First-principles data

Q: What does rev-vdW-DF2 give for the transition state for diffusion of O into the Si-terminated tetragonal MoSi2(112) surface (the most weakly bound atom of an adsorbed layer of 9.7 O atoms/nm² (8 per cell), with the others left on the surface, between its most stable site up to 2.15 Å deep and that 2.15 to 4.3 Å deep) (remark: the layer reconstructs the surface, and other reconstructions may be lower)?
A: The largest displacement of a host atom (in the cell, from all its O atoms together) is 1.37 Å and the strain energy of the host lattice (in the cell, from all its O atoms together) is 6.31 eV.

Task: estimate the RPBE//r2SCAN+rVV10 result for the reaction 1/2 H2(g) → H(surface) on restructured clean β-Si3N4(0001) after a surface hydrogen uptake of 4.0 atoms nm⁻² (A = 1.50 nm² per surface cell) (remark: not checked against measurements; its edge-sharing tetrahedra may be unusually reactive).
Answer: mean reaction energy (from zero up to this coverage) -1.24 eV and mean reaction energy (from 2.7 per nm² up to this coverage) -1.24 eV

Q: What does DD-PBE0 + transition-state theory with r2SCAN prefactors give for interstitial H in amorphous In-Mg oxide (In:Mg = 5:1) (145-atom sample no. 3) (remark: a learned potential made the glass; the activation energy is too high, to judge by measurements on In-Ga-Zn oxides)?
A: The activation energy of the defect's diffusivity (charge +1, 100 to 400 °C) is 1.29 eV and the log10 of the diffusivity's Arrhenius prefactor in cm²/s (charge +1, 100 to 400 °C) is -1.2.

Task: estimate the rev-vdW-DF2 with HSE06 band edges result for bromine on the sulfur site in triclinic Ge4Se3S in #2 (ordered alloy, elemental reference states for all atomic chemical potentials) (remark: not checked against measurements).
Answer: formation energy with Fermi level in mid gap 0.43 eV and most stable charge with Fermi level in mid gap 1 e